DFT results

| Formula | Space group | Case | Method | Remark | Result |
|---|---|---|---|---|---|
| ZrTa3Si4Te4 | I4mm | +2.4% biaxial strain in the (001) plane, other dimensions held | rVV10 | - | lowest zone-center optical phonon frequency (negative if imaginary) 64.03 1/cm |
| HfZr3Pt2 | No. 99 | - | r2SCAN meta-GGA | - | lowest zone-center optical phonon frequency (negative if imaginary) 69.11 1/cm |
| Ag2CdSiTe4 | I-42m | - | PET-MAD-S 1.6+D3(BJ) (machine-learned potential) | - | lowest zone-center optical phonon frequency (negative if imaginary) 30.85 1/cm |
| TiRhCuGa | No. 216 | - | r2SCAN meta-GGA | - | lowest zone-center optical phonon frequency (negative if imaginary) 114.3 1/cm |
| Mg4SnSiO8 | No. 82 | - | rigid-ion Morse (force field) | - | lowest zone-center optical phonon frequency (negative if imaginary) 102.1 1/cm |
| CaMgSF2 | P4mm | - | DFT (PBEsol) | - | lowest zone-center optical phonon frequency (negative if imaginary) 126.5 1/cm; κL (⊥ c, 300 K) 7.128 W/m-K; one-third of the trace of the high-frequency dielectric tensor 3.378; polarization-averaged long-wavelength refractive index 1.838; birefringence (ne − no) -0.157 |
| Pb3Sn2SeTe4 | No. 107 | at 6 GPa | r2SCAN meta-GGA | - | lowest zone-center optical phonon frequency (negative if imaginary) 19.41 1/cm |
| CaMnRhP2 | No. 119 | +0.5% uniaxial strain along [100] | MACE-MPA-0 (machine-learned potential) | - | lowest zone-center optical phonon frequency (negative if imaginary) 143.8 1/cm |
| Ni5SiAs | No. 123 | - | r2SCAN meta-GGA | - | lowest zone-center optical phonon frequency (negative if imaginary) 148.6 1/cm |
| In7N3Sb4 | No. 146 | at 6 GPa | DFT (PBEsol) | - | lowest zone-center optical phonon frequency (negative if imaginary) 29.66 1/cm |
| Cr3Co4Ge2 | No. 164 | - | DFT (PBEsol) | - | lowest zone-center optical phonon frequency (negative if imaginary) 118.8 1/cm |
| GaAl3P2Bi2 | No. 160 | +1.5% biaxial strain in the (0001) plane | MACE-MPA-0 (machine-learned potential) | - | lowest zone-center optical phonon frequency (negative if imaginary) 35.58 1/cm |
| In3AlAs3Sb | No. 6 | - | r2SCAN meta-GGA | - | lowest zone-center optical phonon frequency (negative if imaginary) 36.54 1/cm |
| YCu2Sn | Fm-3m | - | DFT (PBEsol) | - | lowest zone-center optical phonon frequency (negative if imaginary) 114.3 1/cm; λep 0.330; electron MFP at 300 K 10.40 nm |
| Ta2PdSi2 | Immm | - | HSE06 hybrid DFT | - | lowest zone-center optical phonon frequency (negative if imaginary) 76.21 1/cm |
| ScZrRuCo | No. 216 | on the lattice of ScZrRuIr | r2SCAN meta-GGA | doubtful: the cells may be in different spin or electronic states, so their differences needn't come from the stated change | lowest zone-center optical phonon frequency (negative if imaginary) 168.4 1/cm |